DFT results

TASK on r²SCAN geometries gives the 4H polytype of SiC (P6₃mc) with phosphorus substituted for 2.78% of its carbon atoms (1.3×10²¹ dopants per cm³) (periodic array of neutral dopants, site beside 4 Si (hexagonal), at the undoped r2SCAN lattice, site symmetry 3m, no spin-orbit coupling) (remark: not checked against measurements; another form is close in energy, and other methods may prefer it) an EF − EC (undoped host with the same number of electrons in jellium) of 0.433 eV. DFT (r2SCAN) predicts that crystalline InGaZnO₄ (R3m) at a substitutional F doping level of 3.1×10²¹/cm³ (O-site fraction 6.25%) (crystal with Ga and Zn in separate layers, periodic array of neutral dopants, site beside 1 Ga and 3 Zn, at the undoped r2SCAN lattice, site symmetry 3m, no spin-orbit coupling) (remark: not checked against measurements; another form is close in energy, and other methods may prefer it) has an electron Fermi energy (EF − Ec) from the unperturbed host band structure at the same carrier concentration of 1.979 eV and a D(EF) for rigid bands of the pure host at matched electron density of 3.4e+21 per eV per cm³. TASK on r²SCAN geometries predicts that the 4H polytype of SiC (P6₃mc) with phosphorus substituted for 2.08% of its carbon atoms (1.0×10²¹ dopants per cm³) (periodic array of neutral dopants, site beside 4 Si (hexagonal), at the undoped r2SCAN lattice, site symmetry 3m, no spin-orbit coupling) (remark: not checked against measurements; another form is close in energy, and other methods may prefer it) has a Fermi level position with respect to the conduction band edge (EF − Ec) of 0.358 eV. DFT (r2SCAN) predicts that 3C-SiC (F-43m) with As on 6.25% of the Si sites (3.0×10²¹ cm⁻³) (periodic array of neutral dopants, at the undoped r2SCAN lattice, no spin-orbit coupling) (remark: not checked against measurements) has an electron Fermi energy (EF − Ec) from the unperturbed host band structure at the same carrier concentration of 0.960 eV and a D(EF) for rigid bands of the pure host at matched electron density of 5.6e+21 per eV per cm³.